Calculated properties

monoclinic TiMo8 (100) surface in C2/m, #12, thickness t = 12.0 Å by PET-OMat-S (machine-learned potential) => E_surf 3.04 J m-2
Nb2CSb in R-3m by DFT-r2SCAN => a-axis lattice constant 3.349 Å, unit cell dimension c 20.03 Å
trigonal La2YLu3O9 in P3m1, #156, Sr atom occupying a Lu lattice site (site 2 of 3), substituted fraction x = 1/9 by DFT-HSE06 => calculated widest DOS gap near the Fermi level EF 5.056 eV, calculated highest occupied to lowest unoccupied eigenvalue gap 0.000 eV, M_tot per cell 1 Bohr magnetons, maximum local spin moment 0.192 Bohr magnetons
tetragonal Ag4TeO5 (100) surface in I4/m, #87, thickness t = 12.4 Å by DFT-r2SCAN => mean nearest-neighbour distance 2.071 Å, film thickness (nucleus to nucleus) 11.51 Å, min. internuclear distance 1.862 Å
B2S2O9, neutral O monovacancy (site 5 of 5) in a sheet, periodic cell with 52 atoms by DFT-PBEsol => vertical height h between the lowest and highest atoms 7.212 Å, average outward displacement of the defect's nearest neighbors -0.043 Å, largest host-atom relaxation distance 0.046 Å
VPt9Pd2 in P4/mmm, Ni substituting for Pt (site 4 of 4), 1 in 36 by DFT-r2SCAN => a-axis lattice constant 3.905 Å, unit cell dimension c 11.71 Å, average distance from the dopant site to its 12 nearest neighbors 2.705 Å, relative variation of the volume per atom -0.575 %
AuAgSb in F-43m, (110) surface, 13.6 Å film by optB88-vdW (remark: doubtful: it includes the strain energy of another functional's geometry) => E_surf 0.67 J m-2
tetragonal Cu9ZnGa2 in P4/mmm, #123, neutral Cu monovacancy (site 2 of 4), periodic cell with 48 atoms by DFT-r2SCAN => average outward displacement of the defect's nearest neighbors -0.031 Å, largest host-atom relaxation distance 0.067 Å
CsRbK2Pt2Te4 in C2 by SOGGA11 (remark: doubtful) => hole effective mass mh* harmonically averaged over directions 1.112 mₑ
rhombohedral Al7P6As in R3m, #160, neutral Al monovacancy (site 2 of 7), periodic cell with 56 atoms by DFT-PBEsol (remark: doubtful: the moment doesn't fit the electron count, so bands are partly filled on this k-mesh) => M_tot per cell 1.222 Bohr magnetons, maximum local spin moment 0.139 Bohr magnetons
ilmenite-type zinc metatitanate in R-3, #148 by DFT-r2SCAN => calculated widest DOS gap near the Fermi level EF 3.460 eV, calculated highest occupied to lowest unoccupied eigenvalue gap 3.460 eV [experimental value: band gap = 3.1 eV]
tetragonal La3Ni2N3P2 in I4/mmm, #139, neutral N monovacancy (next to 6 La), periodic cell with 50 atoms by DFT-r2SCAN => electronic density of states near the Fermi level (within about 0.4 eV) 0.273 states/eV per atom, spin polarisation of the electronic states near the Fermi level -3.66 %, M_tot per cell 0.989 Bohr magnetons, maximum local spin moment 0.034 Bohr magnetons